hybrid DFT (HSE06) run on luzonite AlAs4Ga3 [P-43m], substitutional B impurity at the As site (BAs), chemically ordered alloy (remark: a further charge may be stable) finished: highest stable charge = 0.00 e, lowest stable charge = -2 e
HSE06-D3(BJ) on r²SCAN+rVV10 geometries run on single NO molecule on freestanding graphene with a pore formed by removing one six-carbon ring and capping each of the 6 edge atoms with one H (remark: r2SCAN+rVV10 missed its lab check on the few such cases measured; a lower site may be missing; partly strain, at r2SCAN+rVV10's lattice constant) finished: barrier to pass through the sheet from its physisorption well = 1.67 eV
DFT (r2SCAN) run on Mo [Im-3m], H-P pair (interstitial H and P on Mo's site), 108-site supercell (remark: not checked against measurements) finished: binding energy (of the most stable configuration found, positive if they attract) = 0.055 eV
PBEsol ΔSCF on r²SCAN+rVV10 geometries run on clean Si(100)-p(2×2) with buckled dimers, Cl atom (bonded to Ta; Cl-Ta 2.25 Å; one of 2 alike) of intact adsorbed TaCl5, surface coverage 0.85 nm⁻² (remark: not checked against measurements; partly dissociated, with a bond stretched by over 18%; at best metastable, as a reacted form is lower; less sure, as electrons probably drifted into a level that the hole pulls down) finished: core-level Cl 2p3/2 binding-energy shift (relative to Cl bonded to Ta in gaseous TaCl5, a mean over 5 such atoms) = -1.41 eV
RPBE run on grain boundary diffusion of Pt along the Σ5 (310)[001] symmetric tilt grain boundary in fcc Rh (remark: the same calculation in r2SCAN missed its lab check; may depend on the cell's width) finished: migration barrier of the Pt interstitial or interstitialcy (along [001]) = 0.45 eV
hybrid DFT (HSE06) run on Si vacancy close to the interface of a Si0.5Ge0.5 epilayer pseudomorphically strained to Si(001), depth 4.8 Å in Si (interface 1), site coordinated by 4 Si (remark: one site in one model) finished: net spin moment (charge state +1) = 1 μB, shortest distance across the vacancy, Si-Si (charge state +1) = 3.57 Å, largest Hirshfeld spin of one atom, on Si (charge state +1) = 0.45 μB
HSE06 ΔSCF on r²SCAN+rVV10 geometries run on hydroxylated wz-ZnO(0001) (5.6 μ-OH nm⁻²), C atom (in C8H21N2Sn; bonded to 3 H and N; one of 4 alike) of the adsorbed product of the step O-H* + Sn(tBu)(NMe2)3 → O-Sn(tBu)(NMe2)2* + HNMe2, surface coverage 0.92 nm⁻² (remark: not checked against measurements; the slab has an unscreened polarization field; the product may have lower forms) finished: core-level C 1s binding-energy shift (relative to C bonded to 3 H and N in gaseous Sn(tBu)(NMe2)3) = -2.34 eV
DD-RSH-CAM run on monoclinic O3W [P21/c], substitutional Ir impurity at the W site (IrW) (remark: a further charge may be stable) finished: highest stable charge = 2 e, lowest stable charge = -3 e